First-principles data

1. monoclinic Ta4WMo3N8 [C2/m]: DFT-LDA (remark: doubtful: it includes the strain energy of another functional's geometry) E_f -1.3 eV atom⁻¹
2. LaScAlN3 [I4mm]: DFT (PBE) E_f -1.1 eV atom⁻¹